compound & theory & remark & result & measured \\
\hline
R3m InSe(0001) on P-3m1 CaZn2P2(0001) & r²SCAN+rVV10 with HSE06 band edges & - & hole barrier from InSe into CaZn$_2$P$_2$ -1.41 eV; electron barrier from CaZn$_2$P$_2$ into InSe -1.79 eV & - \\
cubic CaO(100)/cubic Ca$_3$SnO(100) junction & r²SCAN+rVV10 with HSE06 band edges & - & hole barrier from CaO into Ca$_3$SnO -4.52 eV; electron barrier from Ca$_3$SnO into CaO 0.550 eV & - \\
tetragonal AlInAs$_2$(001) [zincblende (100)]/tetragonal PrOBr(001) junction & r²SCAN+rVV10 with HSE06 band edges & 4f levels left out & hole barrier from AlInAs$_2$ into PrOBr 3.04 eV; electron barrier from PrOBr into AlInAs$_2$ -0.937 eV & - \\
cubic CaS(100)/anti-Ruddlesden-Popper Ca$_4$P$_2$O(001) junction & r²SCAN+rVV10 with HSE06 band edges & - & hole barrier from CaS into Ca$_4$P$_2$O -1.50 eV; electron barrier from Ca$_4$P$_2$O into CaS -0.136 eV & - \\
P63/mmc LiO(0001) on Pnma SrCaSn(100) & r²SCAN+rVV10 with HSE06 band edges & - & hole barrier from LiO into SrCaSn -2.52 eV; electron barrier from SrCaSn into LiO 1.22 eV & - \\
sulvanite-type Cu$_3$TaTe$_4$(110)/cubic C(110) junction & r²SCAN+rVV10 with HSE06 band edges & - & hole barrier from Cu$_3$TaTe$_4$ into C 1.19 eV; electron barrier from C into Cu$_3$TaTe$_4$ -2.48 eV & - \\
Fd-3m MgAl2O4(100) on Pbam Bi2Al4O9(001), fit 3 & r²SCAN+rVV10 with HSE06 band edges & - & hole barrier from MgAl$_2$O$_4$ into Bi$_2$Al$_4$O$_9$ -1.23 eV; electron barrier from Bi$_2$Al$_4$O$_9$ into MgAl$_2$O$_4$ 2.18 eV & - \\
tetragonal InGaAs$_2$(100) [zincblende (110)]/cubic InAs(110) junction & r²SCAN+rVV10 with HSE06 band edges & - & hole barrier from InGaAs$_2$ into InAs 0.0614 eV; electron barrier from InAs into InGaAs$_2$ 0.330 eV & - \\
cubic SrTiO$_3$(100)/tetragonal BaTiO$_3$(110) junction, fit 3 & r²SCAN+rVV10 with HSE06 band edges & - & hole barrier from SrTiO$_3$ into BaTiO$_3$ -0.0484 eV; electron barrier from BaTiO$_3$ into SrTiO$_3$ 0.00271 eV & the interface of SrTiO3 with BaTiO3: valence band offset 0 eV (in size) \\
P2/c YTaO4(010) on C2/c LuNbO4(010) & r²SCAN+rVV10 with HSE06 band edges & - & hole barrier from YTaO$_4$ into LuNbO$_4$ -0.0875 eV; electron barrier from LuNbO$_4$ into YTaO$_4$ 0.342 eV & - \\
cubic SrO(100)/tetragonal AgYTe$_2$(001) junction & r²SCAN+rVV10 with HSE06 band edges & - & hole barrier from SrO into AgYTe$_2$ -2.15 eV; electron barrier from AgYTe$_2$ into SrO 1.19 eV & - \\
F-43m GaP(100) on P4/nmm BiOCl(001) & r²SCAN+rVV10 with HSE06 band edges & - & hole barrier from GaP into BiOCl 3.08 eV; electron barrier from BiOCl into GaP 1.93 eV & - \\
orthorhombic MoO$_3$(100)/orthorhombic Al$_2$TiO$_5$(010) junction & r²SCAN+rVV10 with HSE06 band edges & - & hole barrier from MoO$_3$ into Al$_2$TiO$_5$ -0.533 eV; electron barrier from Al$_2$TiO$_5$ into MoO$_3$ -2.05 eV & - \\
I41/a SrWO4(001) on I-42m Cu2ZnGeS4(001) & r²SCAN+rVV10 with HSE06 band edges & - & hole barrier from SrWO$_4$ into Cu$_2$ZnGeS$_4$ -3.61 eV; electron barrier from Cu$_2$ZnGeS$_4$ into SrWO$_4$ 0.674 eV & - \\
rock-salt MgO(100)/rhombohedral KErS$_2$(0001) junction, fit 2 & r²SCAN+rVV10 with HSE06 band edges & 4f levels left out & hole barrier from MgO into KErS$_2$ -3.80 eV; electron barrier from KErS$_2$ into MgO -0.308 eV & - \\
hexagonal MoTe$_2$(0001)/rhombohedral AgScO$_2$(0001) junction & r²SCAN+rVV10 with HSE06 band edges & - & hole barrier from MoTe$_2$ into AgScO$_2$ -0.237 eV; electron barrier from AgScO$_2$ into MoTe$_2$ -2.55 eV & - \\